Computed values

[r2SCAN] interstitial H near the interface of HfO2/SiO2 on Si(001), 2.0 Å into amorphous HfO2 from interface 3 (the second SiO2/HfO2 interface), bonded to 1 O at charge +1 and to 2 Hf at charge -1 (remark: one site in one model; its depth differs with its charge; the same calculation in HSE06 missed its lab check): trap energy E_T − E_V for the +1/-1 transition, referenced to the Si valence band = 0.07 eV
[HSE06] Si vacancy near the interface of SiO2 on Si(001) under 1.5% biaxial tension, 2.1 Å on the Si side of interface 1, site bonded to 4 Si atoms (remark: one site in one model; the defect moves or rebonds away from this site; includes a wider rearrangement of the stack; its rebonding leaves an atom further out short of a bond; this method missed its lab check): trap energy E_T − E_V for the 0/-1 transition, referenced to the Si valence band = 0.63 eV, E_CBM(Si) − ε(0/-1) = 0.25 eV
[HSE06] a Si vacancy with added H near the interface of HfO2 on Si(001), 3.1 Å into the Si from interface 1, the upper (001) face of Si against HfO2 (remark: one site in one model; one charge is only metastable; this method missed its lab check): trap energy E_T − E_V for the -1/-2 transition, referenced to the Si valence band = 1.42 eV